Computed values

## reaction 1/2 [RuF5]2(g) + 5/6 B2H6(g) → Ru(s) + 5/3 BF3(g) + 5/2 H2(g)
rev-vdW-DF2 results
remark: this method missed its lab check, putting depositions too far uphill
reaction energy (electronic): -8.69 eV
reaction free energy ΔG(T = 200 °C, pi = 1 bar for each gas): -10.64 eV
reaction free energy ΔG(T = 300 °C, pi = 1 bar for each gas): -10.99 eV
reaction free energy ΔG(T = 400 °C, pi = 1 bar for each gas): -11.34 eV

## reaction Mo(C6H6)(CO)3(g) + 3/2 O2(g) → Mo(s) + C6H6(g) + 3 CO2(g)
optB88-vdW//rev-vdW-DF2 results
remark: this method missed its lab check, putting depositions too far uphill
reaction energy (electronic): -7.16 eV
reaction free energy ΔG(T = 200 °C, pi = 1 bar for each gas): -7.87 eV
reaction free energy ΔG(T = 300 °C, pi = 1 bar for each gas): -8.03 eV
reaction free energy ΔG(T = 400 °C, pi = 1 bar for each gas): -8.19 eV